Simulation summary

SrSn4Se2S3 in No. 71 / DFT (LDA) (remark: doubtful: it includes the strain energy of another functional's geometry) / formation energy: -0.8 eV per atom
Rb4KH5 in No. 166 / AM05 (remark: doubtful: it includes the strain energy of another functional's geometry) / formation energy: -0.1 eV per atom
In4P2AsSb in No. 115 / DFT (LDA) / formation energy: -0.2 eV per atom
In3TeIS in No. 156 / DFT-PBEsol / formation energy: -0.4 eV per atom
CaZnOSe in No. 186 / DFT-r2SCAN / formation energy: -2.0 eV per atom
W3Hg in No. 223 / DFT-HSE06 / formation energy: 0.6 eV per atom
Mo2NbSb in No. 131 / DFT (LDA) / formation energy: -0.1 eV per atom
Ir4As4TeSe3 in No. 146 / r2SCAN+SOC (remark: doubtful: it includes the strain energy of another functional's geometry) / formation energy: -0.5 eV per atom
HfTiAg in No. 129 / vdW-DF3-opt2 / formation energy: -0.1 eV per atom
LuCo2BGe in No. 107 / DFT (LDA) / formation energy: -0.6 eV per atom
Pt3Sn2S2 in R-3m / r2SCAN+D3(BJ) / formation energy: -0.4 eV per atom
In2GaAlSe4 in C2 / DFT-HSE06 / formation energy: -0.6 eV per atom
PdAl2Se4 in No. 111 / rev-vdW-DF2 (remark: doubtful: it includes the strain energy of another functional's geometry) / formation energy: -0.6 eV per atom
InGa2P2Sb in No. 8 / SCAN+rVV10 / formation energy: -0.3 eV per atom
InGa2Al2As5 in No. 44 / DFT-r2SCAN / formation energy: -0.5 eV per atom
Ba4BiSb3O10 in No. 1 / DFT-PBEsol / formation energy: -2.1 eV per atom